According to r2SCAN+D4+SOC, BaZnGa (space group Pnma) has a calculated energy gap of 0.0 eV.
At the v2-sregTM level, a (10-10)-oriented FeAl6Ge2 surface (space group P-62m) (film thickness 11.7 Å) shows a calculated energy gap of 0.0 eV.
At the HISS level, RuZn4 (space group I4/m) shows a calculated energy gap of 0.0 eV.
According to HSE06, a (100)-oriented VCr2Mn surface (space group I4/mmm) (film thickness 10.0 Å) has a calculated energy gap of 0.0 eV.
At the r2SCAN+D3(BJ)-ATM+SOC level, the (10-10) surface of KSrSb (space group P63/mmc) (15.0 Å film) (remark: doubtful: so small a gap may close between the k-points) shows a calculated energy gap of 0.1 eV.
At the HSE06 level, the (110) surface of BaPdGe (space group P213) (14.3 Å film) shows a calculated energy gap of 0.0 eV.
According to HSE06, a (100)-oriented InGaPSb surface (space group Pmm2) (film thickness 14.7 Å) has a calculated energy gap of 0.8 eV.
According to AM05, a (110)-oriented Y3ScIn4 surface (space group P4/mmm) (film thickness 7.7 Å) has a calculated energy gap of 0.0 eV.
According to PBEsol+SOC, NiAu2 (space group I4/mmm) has a calculated energy gap of 0.0 eV.
At the HSE06 level, K2PuCl6 (space group C2/m) shows a calculated energy gap of 3.2 eV.
According to PBEsol, a (100)-oriented ScZr2Fe surface (space group Pnma) (film thickness 9.4 Å) has a calculated energy gap of 0.0 eV.
At the HSE06 level, a (010)-oriented Y6C2PS3 surface (space group C2/m) (film thickness 5.6 Å) shows a calculated energy gap of 0.0 eV.
At the sX-LDA level, RhPtAl2 (space group P4/mmm) shows a calculated energy gap of 0.0 eV.
According to optB88-vdW, Rb5CuSb2 (space group R-3m) has a calculated energy gap of 0.7 eV.
According to HSE06, a (100)-oriented beta-TiCu4 surface (film thickness 8.9 Å) has a calculated energy gap of 0.0 eV.
According to HSE06, Ca2MgO3 (space group Immm) has a calculated energy gap of 5.9 eV.